First-principles data

compound	space group	system	functional	remark	result
RhPtO4	#65	neutral vacant Rh site (Va_Rh), 24-atom cell	PBE	-	density of states within about 0.4 eV of the Fermi level 0.661 states/eV per atom
GeIn2Te4	#160	Br on the Te site (Br_Te) (next to 3 Ge and 3 In), 6.25% Br	r2SCAN+rVV10	doubtful: the average over energy may be far from the value at the Fermi level itself, and can even change the other way	density of states within about 0.4 eV of the Fermi level 0.223 states/eV per atom
Ta2AsP	Imm2	Ge substituting for P, 1 in 9	r2SCAN	doubtful: the average over energy may be far from the value at the Fermi level itself, and can even change the other way	density of states within about 0.4 eV of the Fermi level 0.198 states/eV per atom
TiMoTe4	#187	Sb on the Mo site (Sb_Mo), 1 in 4	rev-vdW-DF2	-	density of states within about 0.4 eV of the Fermi level 0.673 states/eV per atom
AgCu2Al	#65	Pd on the Cu site (Pd_Cu), 1 in 16	PBE	-	density of states within about 0.4 eV of the Fermi level 0.290 states/eV per atom
TiW2CN2	P-6m2	-	r2SCAN+rVV10	-	density of states within about 0.4 eV of the Fermi level 0.222 states/eV per atom
CsCd4As3	#166	neutral vacant Cd site (Va_Cd) (4-fold site), 32-atom cell	r2SCAN	-	density of states within about 0.4 eV of the Fermi level 0.331 states/eV per atom
Au2In3Sn	#166	Cd on the Au site (Cd_Au) (next to 5 In and 3 Sn), 8.33% Cd	PBEsol	-	density of states within about 0.4 eV of the Fermi level 0.336 states/eV per atom
Ta3NbAs4P4	#8	-	PBEsol	-	density of states within about 0.4 eV of the Fermi level 0.127 states/eV per atom; energy of mixing from NbAsP and TaAsP in the Cm structure 3.682 meV/atom
Ce2IrFeSi2	#115	-	r2SCAN	doubtful	density of states within about 0.4 eV of the Fermi level 0.973 states/eV per atom; spin polarisation near the Fermi level 58.80 %; largest spin moment on one atom 0.802 μB
CaCo2As2	#139	Ge on the As site (Ge_As), 10% Ge	PBE	-	density of states within about 0.4 eV of the Fermi level 0.663 states/eV per atom; net spin moment of the cell 6.505 μB; largest spin moment on one atom 0.688 μB
Si2CGe	#186	-	PBEsol	-	density of states within about 0.4 eV of the Fermi level 0.200 states/eV per atom
TiNb2TaC4	P2/m	neutral Ta vacancy, 32-atom cell	r2SCAN	-	density of states within about 0.4 eV of the Fermi level 0.264 states/eV per atom
TaS2	#166	I on the S site (I_S) (site 2 of 2), 1 in 16	LDA	-	density of states within about 0.4 eV of the Fermi level 0.488 states/eV per atom
InGaPSb	#160	-	LDA	-	density of states within about 0.4 eV of the Fermi level 0.168 states/eV per atom
B2 CoAl	-	neutral vacant Co site (Va_Co), 32-atom cell	LDA	-	density of states within about 0.4 eV of the Fermi level 0.451 states/eV per atom
Zr2InC MAX phase	P63/mmc	Sn substituting for In, 1 in 8	r2SCAN	-	density of states within about 0.4 eV of the Fermi level 0.282 states/eV per atom
1T-TiSe2	-	Nb on the Ti site (Nb_Ti), under -3.6% of biaxial strain in the (0001) plane, 1 in 9	PBE+D3(BJ)	-	density of states within about 0.4 eV of the Fermi level 0.384 states/eV per atom
NbVN2	#25	Ni on the vanadium site (Ni_V), 1 in 8	PBE	-	density of states within about 0.4 eV of the Fermi level 0.290 states/eV per atom
ZrMoS4	#160	Hf on the Zr site (Hf_Zr), 1 in 4	PBE+D3(BJ)	doubtful	density of states within about 0.4 eV of the Fermi level 0.194 states/eV per atom
ReMn5Pt2	P4/mmm	neutral Pt vacancy (next to 12 Mn), 32-atom cell	PBE	-	density of states within about 0.4 eV of the Fermi level 0.917 states/eV per atom; spin polarisation near the Fermi level -16.65 %; net spin moment of the cell 15.67 μB; largest spin moment on one atom 3.181 μB
Ta2Nb3N5	P-6m2	Ti substituting for Ta, 1 in 8	r2SCAN+SOC	doubtful	density of states within about 0.4 eV of the Fermi level 0.140 states/eV per atom
NiRuCuAl	#216	Fe on the Ni site (Fe_Ni), 1 in 8	PBE	-	density of states within about 0.4 eV of the Fermi level 0.949 states/eV per atom; spin polarisation near the Fermi level -29.57 %; net spin moment of the cell 8.98 μB; largest spin moment on one atom 2.772 μB
TaSi3Ge4	#215	Al on the Si site (Al_Si), 16.7% Al	r2SCAN	doubtful	density of states within about 0.4 eV of the Fermi level 0.214 states/eV per atom